First-principles data

We ran r2SCAN on Na at an interstitial site in Ba4Nb2O9 [P6_3/m, No. 176] and found that its Na–host binding energy for a single guest atom is -1.39 eV, its voltage for inserting one sodium atom is -1.39 V, its effective volume of one added sodium atom is -2.1 Å³ and its change in total magnetization of the cell upon insertion of one Na atom is 1 μ_B.
When interstitial Na in Bi2Mg4O9 [P-3c1] is calculated with r2SCAN (remark: may include the filling of a band), the Na–host binding energy for a single guest atom is 0.66 eV and the voltage for inserting one sodium atom is 0.66 V.
When Na at an interstitial site in La18Ni12O41 [Cm, No. 8] is calculated with r2SCAN+U (remark: may include the filling of a band), the Na–host binding energy for a single guest atom is -0.82 eV and the voltage for inserting one sodium atom is -0.82 V.